bare Rh(100) following nitrogen adsorption, 7.0 × 10¹⁴ cm⁻² N added, 1.15 nm² cell
functional: r2SCAN+rVV10
remark: from a provisional projection; its electronic state is in doubt; r2SCAN+rVV10's magnetism here may be an artefact
mean N-Rh ICOHP for added nitrogen bonded to 4 Rh: -3.71 eV
average covalent bond order ICOBI between N and Rh for newly added N bonded to 4 Rh: 0.54